Within TPSS, a freestanding sheet of BiSbSe2Te [No. 160] (layer count 3) is found to have an ionization energy of 5.30 eV. Ge-site Ga (next to 3 C and 1 Ge) in Ge2SiC [No. 8] (6.25% Ga-doped) was studied in revPBE+D3(BJ), where its density of states within about 0.4 eV of the Fermi energy equals 0.166 states/eV per atom. Within r²SCAN, ordered Mg0.75Zn0.25SiN2 [No. 1] is found to have a hole eff. mass (directional harmonic avg.) of 1.223 m_0. ordered Cd0.4Hg0.6Se0.4Te0.6(010) surface [No. 8] (9.2 Å thick film) was studied in r²SCAN, where its E_vac − E_CBM equals 4.26 eV.